Computed values

At the r2SCAN+rVV10 with HSE06 band edges level, N incorporated on the Se sublattice (NSe) in AgAsGa2Se2 [I-4m2, #119] (at the chemical potential limit most favorable to the defect) shows a formation energy with Fermi level at valence band top (charge 0) of 2.78 eV and a formation energy with Fermi level at valence band top (charge -1) of 3.09 eV.
At the r2SCAN with HSE06 band edges level, B incorporated on the O sublattice (BO) in tetragonal perovskite BaO3Ti (growth environment most conducive to this defect, lattice site 2c (0.5, 0, 0.52)) (remark: further charges may be stable; By its imaginary polar vibration the perfect crystal would distort at 0 K, and these numbers are for the undistorted form) shows a formation energy with Fermi level at valence band top (charge +3) of -4.88 eV.